| compound | space group | functional | remark | result |
|---|---|---|---|---|
| rubidium gold chloride Rb<sub>2</sub>AuCl | Fm-3m, No. 225 | DFT-PBEsol | - | hole conductivity effective mass (directional harmonic mean) 1.142 m0; modulus of rigidity (Hill average) 9.08 GPa; VRH Young's modulus 23.12 GPa; elastic stiffness coefficient c<sub>11</sub> 34.60 GPa; elastic stiffness coefficient c<sub>12</sub> 8.08 GPa |
| magnesium cadmium zinc sulfide MgCd<sub>2</sub>ZnS<sub>4</sub> | Pmm2, No. 25 | DFT-PBEsol | - | hole conductivity effective mass (directional harmonic mean) 0.395 m0; modulus of rigidity (Hill average) 20.60 GPa; VRH Young's modulus 55.80 GPa; ν (Hill average) 0.354; polycrystalline longitudinal sound velocity 4.749 km s⁻¹ |
| Ca3S2Se | P-3m1 | DFT-PBEsol | - | hole conductivity effective mass (directional harmonic mean) 0.468 m0; modulus of rigidity (Hill average) 39.29 GPa; VRH Young's modulus 96.23 GPa; elastic stiffness coefficient c<sub>11</sub> 107.8 GPa; elastic stiffness coefficient c<sub>12</sub> 29.64 GPa |
| cesium magnesium silver sulfide CsMgAgS<sub>2</sub> | Cmme, No. 67 | HISS+SOC | doubtful | hole conductivity effective mass (directional harmonic mean) 0.791 m0 |
| C<sub>2</sub>I<sub>4</sub>S<sub>2</sub> | P2<sub>1</sub>/c, No. 14 | DFT (LDA) | - | hole conductivity effective mass (directional harmonic mean) 0.596 m0 |
| tin lead selenide Sn<sub>2</sub>Pb<sub>3</sub>Se<sub>6</sub> | C2, No. 5 | HSE03 | doubtful | hole conductivity effective mass (directional harmonic mean) 0.416 m0 |
| scandium niobium oxide ScNbO<sub>4</sub> | C2/m, No. 12 | vdW-DF-cx | - | hole conductivity effective mass (directional harmonic mean) 5.834 m0 |
| CaMg<sub>3</sub>Sb<sub>2</sub>N<sub>6</sub> | P1, No. 1 | HLE17 | doubtful | hole conductivity effective mass (directional harmonic mean) 4.271 m0 |